DFT results

r2SCAN+rVV10 gives a vacuum-separated Hf0.5Zr0.5O2 (001) slab containing 6 cation planes and constructed from the non-centrosymmetric orthorhombic structure (space group Pca2_1) (1×2 slab, polar along c, layer-by-layer Hf/Zr ordering, each 53 Å² cell carrying 3 added OH⁻ on its positive face and as many H⁺ on its negative face) (remark: not checked against measurements; includes the effect of the field from its faces' net charge) a surface excess energy per unit area relative to the parent crystal and gaseous H2O at 0 K, averaged over both sides of 0.992 J m-2 and a formation energy relative to monoclinic P21/c bulk and gas-phase H2O at 0 K of 312.2 meV per cation. LDA on r2SCAN+rVV10 geometries gives a vacuum-separated HfO2 (101) slab containing 8 cation planes and constructed from the non-centrosymmetric orthorhombic structure (space group Pca2_1) (top and bottom surfaces each with 1 adsorbed HCl per 36 Å² cell, polar direction c) (remark: not checked against measurements; includes the effect of the field from its faces' net charge; it may have no barrier to the lower form; only metastable) a surface excess energy per unit area relative to the parent crystal and gaseous HCl at 0 K, averaged over both sides of 0.927 J m-2, a formation energy relative to monoclinic P21/c bulk and gas-phase HCl at 0 K of 311.8 meV per cation and an average adsorption energy E_ads per HCl molecule, referenced to the clean slab (negative if favourable) of -2.906 eV. LDA on r2SCAN+rVV10 geometries gives a free-standing (001) film of 8 cation layers cut from polar orthorhombic (Pca21) ZrO2 (polar axis c, with 2 H2O taken up on each face per 27 Å² cell, faces named by its polarization as cut) (remark: not checked against measurements; the film left that phase as it relaxed, and what it became depends on the search) a surface excess energy per unit area relative to the parent crystal and gaseous H2O at 0 K, averaged over both sides of -0.597 J m-2 and a formation energy relative to monoclinic P21/c bulk and gas-phase H2O at 0 K of -84.2 meV per cation.